Within r2SCAN, an In atom (with a share of the trapped electrons; neighbours O at 2.19, 2.25, 2.26 and 2.29 Å; nearest metal In at 2.95 Å; 4.56 Å from the defect) at an O vacancy holding one H (charge -1; as H on metal; the missing O was bonded to 3 In; nearest metals In at 1.8 Å, In at 2.1 Å, In at 2.4 Å, In at 3.4 Å and In at 3.6 Å) in indium zinc oxide (amorphous, 5 In per 1 Zn) (remark: such values missed their lab check, which had only other elements; a learned potential made the glass; it may ionize in a larger cell; metals trap two of the electrons, and in HSE06 such forms are almost never as stable as charge +1) is found to have a ¹¹⁵In quadrupole coupling C_Q (eQV_zz/h) of -215 MHz and a ηQ of 0.22.

Within LAK on r²SCAN geometries, an In atom (bonded to 5 O at 2.09 to 2.33 Å) in indium gallium oxide (amorphous, 2 In per 1 Ga) (defect-free, quenched sample 4) (remark: such values missed their lab check, which had only other elements; a learned potential made the glass) is found to have a ¹¹⁵In quadrupole coupling C_Q (eQV_zz/h) of 386 MHz.